DFT results

P substituting for O (site 4 of 4) in Na2MgH4S2O8 (P-1) (1 in 16) was studied in LDA, where its theoretical largest spacing between adjacent energy levels near the Fermi level equals 2.953 eV and its theoretical highest occupied to lowest unoccupied eigenvalue gap equals 0.275 eV. Within WC, a neutral S vacancy in AuAlS2 (R-3m) (64-atom cell) is found to have a theoretical largest spacing between adjacent energy levels near the Fermi level of 1.516 eV and a theoretical highest occupied to lowest unoccupied eigenvalue gap of 1.516 eV. Within HSE06+D3(BJ), rhombohedral arsenic telluride is found to have a theoretical largest spacing between adjacent energy levels near the Fermi level of 0.279 eV and a theoretical highest occupied to lowest unoccupied eigenvalue gap of 0.279 eV. Measurements on As2Te3 (C2/m) find a band gap of 1.0 eV (298 K). γ-H$_{4}$NI was studied in HSE06+D3, where its theoretical largest spacing between adjacent energy levels near the Fermi level equals 4.800 eV and its theoretical highest occupied to lowest unoccupied eigenvalue gap equals 4.800 eV. Within r²SCAN, a neutral Li interstitial in CaMg6ZnO8 (P4/mmm) (32-atom cell) is found to have a theoretical largest spacing between adjacent energy levels near the Fermi level of 3.045 eV and a theoretical highest occupied to lowest unoccupied eigenvalue gap of 0.000 eV. Within HSE06@PBE, rutile magnesium fluoride (P4$_{2}$/mnm) (under -1% of biaxial strain in the (001) plane) is found to have a theoretical largest spacing between adjacent energy levels near the Fermi level of 9.457 eV and a theoretical highest occupied to lowest unoccupied eigenvalue gap of 9.457 eV. Measurements on unstrained MgF2 (P42/mnm) find an optical gap of 11.8 eV (single crystal). Within GFN1-xTB (tight binding), $\mathrm{Cu_{i}}^{0}$ in Ge$_{5}$Si (C2) (48-atom cell) is found to have a theoretical largest spacing between adjacent energy levels near the Fermi level of 0.434 eV and a theoretical highest occupied to lowest unoccupied eigenvalue gap of 0.000 eV. A neutral Ga vacancy (site 5 of 5) in Ga7AlP6As2 (Cmm2) (32-atom cell) was studied in HSE, where its theoretical largest spacing between adjacent energy levels near the Fermi level equals 1.530 eV and its theoretical highest occupied to lowest unoccupied eigenvalue gap equals 0.000 eV. potassium hydrogen selenite (P-1) was studied in HSE, where its theoretical largest spacing between adjacent energy levels near the Fermi level equals 5.847 eV and its theoretical highest occupied to lowest unoccupied eigenvalue gap equals 5.847 eV. Within DD-RSH-CAM, ZnGa$_{4}$GeN$_{6}$ (Cm) is found to have a theoretical largest spacing between adjacent energy levels near the Fermi level of 3.220 eV and a theoretical highest occupied to lowest unoccupied eigenvalue gap of 3.220 eV. $\mathrm{Sc_{W}}$ in tetragonal tungsten trioxide (P4/ncc) (1 in 8) was studied in HSE (remark: doubtful: the moment doesn't fit the electron count, so bands are partly filled on this k-mesh), where its theoretical largest spacing between adjacent energy levels near the Fermi level equals 0.754 eV, its theoretical highest occupied to lowest unoccupied eigenvalue gap equals 0.000 eV, its total spin moment per cell equals 1.5 μ_B and its maximum local spin moment equals 1.246 μ_B. Experimentally, undoped WO3 (phase not stated) has a band gap of 2.8 eV (indirect, approximate). Within HSE, ordered CdS$_{0.75}$Se$_{0.25}$ (C2/m) is found to have a theoretical largest spacing between adjacent energy levels near the Fermi level of 0.780 eV and a theoretical highest occupied to lowest unoccupied eigenvalue gap of 0.780 eV. $\mathrm{Va_{S}}^{0}$ (site 1 of 2) in Zr$_{3}$S$_{4}$Se$_{2}$ (P-3m1) (36-atom cell) was studied in HSE06+D3(BJ) (remark: doubtful: the moment doesn't fit the electron count, so bands are partly filled on this k-mesh), where its theoretical largest spacing between adjacent energy levels near the Fermi level equals 0.355 eV, its theoretical highest occupied to lowest unoccupied eigenvalue gap equals 0.000 eV, its total spin moment per cell equals 1.5 μ_B and its maximum local spin moment equals 0.193 μ_B. Sr$_{5}$O$_{4}$ (I4/m) was studied in GGA-PBEsol, where its theoretical largest spacing between adjacent energy levels near the Fermi level equals 1.814 eV and its theoretical highest occupied to lowest unoccupied eigenvalue gap equals 0.000 eV. ordered In$_{0.5}$Al$_{0.5}$P$_{0.25}$As$_{0.75}$ (P-4m2) was studied in HISS, where its theoretical largest spacing between adjacent energy levels near the Fermi level equals 2.145 eV and its theoretical highest occupied to lowest unoccupied eigenvalue gap equals 2.145 eV. Ti substituting for Ge in β-Ge3N4 (P63/m) (1 in 12) was studied in HSE, where its theoretical largest spacing between adjacent energy levels near the Fermi level equals 3.848 eV and its theoretical highest occupied to lowest unoccupied eigenvalue gap equals 3.848 eV. Within DD-RSH-CAM, $\mathrm{Cu_{i}}^{0}$ in CuI$_{2}$O$_{6}$ (P2$_{1}$/m) (36-atom cell) (remark: doubtful) is found to have a theoretical largest spacing between adjacent energy levels near the Fermi level of 2.185 eV. Within r²SCAN, $\mathrm{In_{Ge}}$ in ordered BeGeP$_{0.5}$As$_{1.5}$ (C2) (12.5% In) is found to have a theoretical largest spacing between adjacent energy levels near the Fermi level of 0.755 eV and a theoretical highest occupied to lowest unoccupied eigenvalue gap of 0.000 eV. Within HSE, S substituting for Se (site 4 of 6) in BiSb3Se6 (P21/m) (1 in 24) is found to have a theoretical largest spacing between adjacent energy levels near the Fermi level of 0.867 eV and a theoretical highest occupied to lowest unoccupied eigenvalue gap of 0.867 eV. Within HSE, $\mathrm{Va_{Li}}^{0}$ in ordered Na$_{0.8}$Li$_{0.2}$I (Immm) (50-atom cell) is found to have a theoretical largest spacing between adjacent energy levels near the Fermi level of 4.719 eV and a theoretical highest occupied to lowest unoccupied eigenvalue gap of 0.000 eV. Within HSEsol, $\mathrm{S_{Cl}}$ in Cu$_{2}$Te$_{2}$O$_{5}$Cl$_{2}$ (P-4) (1 in 8) (remark: not the ground state) is found to have a theoretical largest spacing between adjacent energy levels near the Fermi level of 1.359 eV, a theoretical highest occupied to lowest unoccupied eigenvalue gap of 1.359 eV, a total spin moment per cell of 7 μ_B and a maximum local spin moment of 0.728 μ_B. Within rVV10, Cr substituting for V in V2CdCl6 (C2/m) (1 in 6) (remark: not the ground state) is found to have a theoretical largest spacing between adjacent energy levels near the Fermi level of 0.209 eV and a theoretical highest occupied to lowest unoccupied eigenvalue gap of 0.147 eV. Within mBJ, $\mathrm{Bi_{As}}$ in CsH$_{6}$AsC$_{2}$Se$_{2}$ (C2/c) (1 in 4) is found to have a theoretical largest spacing between adjacent energy levels near the Fermi level of 2.499 eV and a theoretical highest occupied to lowest unoccupied eigenvalue gap of 2.499 eV. ordered MgS$_{0.5}$Te$_{0.5}$ (I-42d) was studied in HSE, where its theoretical largest spacing between adjacent energy levels near the Fermi level equals 3.354 eV and its theoretical highest occupied to lowest unoccupied eigenvalue gap equals 3.354 eV.